First-principles data

Q: What does r2SCAN give for interstitial H in amorphous InGaZnO4 of low density (4.75 g/cm³) (168-atom sample no. 6) (remark: a learned potential made the glass; not checked against measurements)?
A: The average relative energy across all O sites, with the most stable configuration found as zero, charge +1 is 0.95 eV and the spread (standard deviation) of the site energies over all O sites, charge state +1 is 0.42 eV.